Calculated properties

[r2SCAN+rVV10] chlorinated α-Al2O3(0001) with 5.1 terminal Cl and 5.1 bridging OH per nm², reaction O-H* + HfCl4 → O-HfCl3* + HCl (first ligand exchange), in-plane supercell area of 1.37 nm² (remark: not checked against measurements): energy of adsorption of the unreacted species (exothermic taken as negative) = -0.36 eV, reaction energy after byproduct desorption, relative to the separated reactants = 1.34 eV, ΔE_rxn (separated reactants → separated products, best site found) = 0.92 eV, reaction energy ΔE from non-interacting reactants to adsorbed products, desorption not included = 1.56 eV
[DFT (r2SCAN)] B impurity in the Σ17 (410)/[001] symmetrical tilt grain boundary of fcc Cu, solute swapped for a Cu atom 1.1 Å from the plane of the boundary, one per 0.79 nm² of boundary area (remark: this method missed its lab check): energy change on moving the solute from an interstitial site in bulk Cu to the segregation site = -0.96 eV
[HSE06 ΔSCF] a-Al2O3/a-SiO2 stack, Al atom (bonded to 1 H at 1.68 Å and 4 O at 1.78 to 1.96 Å; bonded to the added H; 1.6 Å into the amorphous Al2O3 from the interface) at interstitial H (charge -1; 2.2 Å into the amorphous Al2O3 from the interface) in a stack (remark: atoms' shifts narrowly missed their lab check; one small model of the interface; includes a wider rearrangement of the stack; the frozen core made Al's shifts 12% off in test molecules): Al 2p BE shift (reference: mean peak position inside the amorphous Al2O3, defect absent) = -0.18 eV
[BEEF-vdW on rev-vdW-DF2 geometries] pristine (111) facet of Ir, ordered monolayer of the carboxylic acid C12H24O2 (R-COOH → RCOO* + ½ H2, R = undecyl), 1-molecule cell, 3.93 molecules/nm² (remark: this kind of calculation missed its lab check; such changes were mostly too negative): ΔWF upon coating = -1.73 eV
[RPBE] diffusion of the Si vacancy along the coincidence interface of tetragonal MoSi2(110) with Ti-terminated TiN(111), near-coincidence 4:9 cell, rotated through 0.1°, TiN layer under 0.9% and 0.6% in-plane strain (remark: the same calculation in r2SCAN missed its lab check; an idealized interface): migration barrier in the easiest direction minus the bulk's, plus the segregation energy = 0.14 eV
[DD-RSH-CAM] cristobalite-like GeSe2 (space group I-42d), Be_Ge (remark: a further charge may be stable): most positive stable charge = 0.00 e, lowest thermodynamically stable charge state = -2 e
[HSE06 on r2SCAN geometries] amorphous InGaZnO4 (cooled at 3 K/ps), O atom (bonded to 1 In and 2 Ga; 3.41 Å from the defect) at an O vacancy holding one H (charge +1; as H on metal; the missing O was bonded to 1 In, 1 Ga and 1 Zn; nearest metals Zn at 1.8 Å, In at 2.0 Å, Ga at 2.5 Å, Ga at 3.3 Å and In at 3.7 Å) (remark: such values missed their lab check; a learned potential made the glass): NQCC C_Q for ¹⁷O = 5.74 MHz
[transition-state theory on r2SCAN+rVV10] organosilicate glass (SiCOH) with one methyl group to each Si (modelled as Si22C22O33H66), reaction Si-CH3 + HBr → Si-Br + CH4 of one molecule with one Si-CH3 bond, at one 1.85 Å bond picked for a low transition state, with the attacked Si bonded to 2 O and 2 C, and the leaving C to 3 H and 1 Si at angles of 111°, 111° and 113° to the bond (remark: not checked against measurements; the glass is a bond-switching model; no tunnelling or back reaction): log10 of the pre-exponential factor in s⁻¹ at 25 °C, including the zero-point contribution = 11.5, common logarithm of the rate constant in s⁻¹ at T = 400 °C, given a molecule neighboring the bond = 2.1, log10 of the reaction rate per bond in s⁻¹ at 400 °C, in equilibrium with the gas at 1 bar = -2.6, log10 of the pre-exponential factor in s⁻¹ at 400 °C, including the zero-point contribution = 11.9, common logarithm of the rate constant in s⁻¹ at T = 900 °C, given a molecule neighboring the bond = 6.3, log10 of the reaction rate per bond in s⁻¹ at 900 °C, in equilibrium with the gas at 1 bar = 0.9
[DFT (PBEsol)] α-cristobalite SiO2(101) with 2.4 OSiMe3 and 2.4 OH per nm², band of the Hf-Cl stretch of Cl bonded to Hf (2 modes per cell) at the reacting site after the step O-H* + HfCl4 → O-HfCl3* + HCl, 1.6 nm² cell (remark: not checked against measurements; one of several forms of this termination; the product may have lower forms; less sure, as it couples to atoms that were held): out-of-plane IR intensity per cell = 2.4 km/mol
[r2SCAN ΔSCF on r2SCAN+rVV10 geometries] bare Co(0001), Al atom (in CH3Al; bonded to C, and to 3 Co of the surface) of reacted AlMeCl2 (split into CH3Al (on Co) and 2 × Cl (on Co)), coverage 1.19 per nm² (remark: its lab check passed, but had no case like this; its calibration, in a metal, may not carry over; other products may be lower): Al 2p3/2 BE (vs. EF, one-point calibration to experiment) = 72.50 eV
[DFT (PBEsol)] bare Mo(110), band of the symmetric Mo-Si stretch of SiH bonded to four Mo (one mode per cell) at the reacting site after the step SiH2Cl* → SiH2* + Cl* (earlier: SiH2Cl2 dissociates at its bond to Cl), 1.1 nm² cell (remark: not checked against measurements; the product may have lower forms): out-of-plane IR intensity per cell = 1.0 km/mol
[r2SCAN+rVV10] In/Y co-doped zinc-blende AlN (8.33% In and 8.33% Y, as fractions of cation sites), unstressed, disorder represented by a single Al40In4Y4N48 quasirandom cell: average Bader charge of Al = 2.49 e, average Bader charge of Y = 1.95 e, average Bader charge of In = 1.48 e, average Bader charge of N = -2.36 e